Calculated properties

When CsGeI2Br in #47 ((001) plane strained biaxially by -1.6%) is calculated with r2SCAN+rVV10, the calculated bandgap energy is 1.60 eV.

We ran MACE-MPA-0 (machine-learned potential) on Mg2Bi in #225 and found that its lowest zone-center optical phonon frequency (negative if imaginary) is 88.25 cm-1.

When GeHf5N8 in #82 is calculated with PET-OMat-S (machine-learned potential), the lowest zone-center optical phonon frequency (negative if imaginary) is 70.38 cm-1.

We ran PET-OMat-S (machine-learned potential) on ordered RuGe0.5Si0.5 in #11 and found that its Hill-averaged shear modulus G_H is 87.99 GPa, its polycrystalline Young's modulus (Hill) is 229.1 GPa, its ν_VRH is 0.302, its v_L (polycrystal) is 5.946 km s⁻¹, its polycrystalline shear wave velocity is 3.167 km s⁻¹ and its Debye temperature (elastic) is 433.7 K.